Formula; Symmetry; Case; experiment; Method; Remark; Result
intermetallic LaBi2; Cmmm; -; -; r2SCAN-L; doubtful: it includes the strain energy of another functional's geometry; heat of formation -0.76 eV per atom
SrCo3; R-3m; on the lattice of SrCu3; -; GGA-PBEsol; -; net spin moment 1.01 μB/atom
KHF2; P63/mmc; -; -; r2SCAN meta-GGA; -; "G_Hill 3.88 GPa; E_Hill 11.07 GPa; C11 30.69 GPa; C12 18.12 GPa; C13 20.98 GPa"
MoPd4; I4/m; -; -; vdW-DF3-opt2; -; DOS within ~0.2 eV of EF 0.835 states/eV per atom
Hf2TiSe4Te2; Cm; -; -; r2SCAN+D3(BJ); -; heat of formation -1.28 eV per atom
intermetallic MnCr3Pt12; Im-3m; -; -; GGA-PBEsol; -; heat of formation -0.25 eV per atom
Hf3Se4Te2; C2/m; at 2 GPa; -; r2SCAN+D3(BJ); -; "maximum first-shell Te–neighbour separation r_max 2.859 Å; volumetric strain -5.859 %"
BaPb2Te3; P-3m1; -; -; r2SCAN meta-GGA; -; mean atomic volume 37.9 Å³/atom
intermetallic Ti4Ru2NiAl9; P4mm; uniaxial [001] strain of +3%, laterally clamped; -; HISS; -; calculated band gap 0.00 eV
GeGaBiSe; P3m1; -; -; PET-OMat-S+D3(BJ) (machine-learned potential); -; "G_Hill 17.20 GPa; E_Hill 43.79 GPa; C11 73.53 GPa; C12 23.85 GPa; C13 19.73 GPa; C33 35.60 GPa"
HgZn3S2Te2; R3m; -; -; r2SCANh; -; calculated band gap 0.21 eV
intermetallic W2Pd2AgAu; Imma; -; -; DFT-LDA; -; DOS within ~0.4 eV of EF 0.460 states/eV per atom
C2HCl5; Pnma; -; -; DFT-LDA; -; CBM effective mass 2.14 mₑ
intermetallic UAl2; Fd-3m; uniaxial [001] strain of +3%, laterally clamped; unstrained UAl2 (Fd-3m): band gap 0 eV (a metal, no gap); HSE06 hybrid DFT; -; calculated band gap 0.00 eV
intermetallic SrCaMg4Cu4; P-1; -; -; HSE12s; -; calculated band gap 0.00 eV
Mn2SSe2; R-3m; -; -; rev-vdW-DF2; -; mean atomic volume 18.4 Å³/atom